Calculated properties

sudovikovite (platinum diselenide), Te incorporated on the Pt sublattice (Te_Pt), 1 in 9 / SCAN+rVV10 / density of states within about 0.4 eV of the Fermi level: 0.118 states/eV per atom
La2Y2Ge2O (space group I4/mmm) / DFT-r2SCAN (remark: doubtful: the average over energy may be far from the value at the Fermi level itself, and can even change the other way) / density of states within about 0.4 eV of the Fermi level: 0.731 states/eV per atom
TiTaMoRh (space group #216), Fe incorporated on the Mo sublattice (Fe_Mo), 1 in 8 / DFT-HSE06 (remark: doubtful: it includes the strain energy of another functional's geometry) / substitution energy: 0.97 eV
Hf2S3Se (space group P-3m1), sheet, 1 layer / r2SCAN+D3(BJ) / ionization potential: 6.42 eV
AuCu3In (space group #15), Ag incorporated on the In sublattice (Ag_In), 1 in 6 / MACE-MPA-0 (machine-learned potential) / substitution energy: 0.32 eV
Sn4Hg2Se3Te3 (space group Pm) / GW (G₀W₀@r2SCAN) / onset of strong absorption (10 per μm): 1.335 eV / reflectance at 589 nm: 50.90 % / refractive index at 589 nm: 4.026 / extinction coefficient at 589 nm: 2.746 / refractive index at 193 nm: 1.339 / extinction coefficient at 193 nm: 1.675
BaTb2PdO5 (space group P4/mbm), (101) surface, 4.3 Å film / DFT-PBEsol / electron affinity: 3.32 eV
Cd3Zn3S2Te4 (space group #6) / Stillinger-Weber (force field) / shear modulus (Hill average): 24.35 GPa / Young's modulus (Hill average): 64.05 GPa / highest zone-centre vibration of the computed cell: 410.6 cm⁻¹ / Poisson's ratio (Hill average): 0.315 / longitudinal speed of sound in a polycrystal: 4.042 km/s / transverse speed of sound in a polycrystal: 2.101 km/s
MnCoAl2 (space group #225), neutral missing Al atom (v_Al), 32-atom cell / PBEsol+DMFT / largest lasting moment of a d shell in the paramagnet: 3.228 μB / largest instantaneous moment of a d shell: 3.428 μB
Sc6InGa5 (space group Immm), neutral Sc-on-Ga antisite (site 2 of 3), 24-atom cell, from the pure elements / DFT-PBEsol / defect formation energy: 0.87 eV
alpha-tellurium dioxide (space group #92), Hf incorporated on the Te sublattice (Hf_Te), 1 in 8 / DFT-HSE06 / computed widest gap near the Fermi level: 3.898 eV / computed gap between filled and empty levels: 3.898 eV [lab value: undoped TeO2 (α, P41212): optical gap = 3.75 eV]
Lu4Rh7Ge6 (space group #229), neutral Lu interstitial (Lu_i), 34-atom cell / MS1 / density of states within about 0.4 eV of the Fermi level: 0.342 states/eV per atom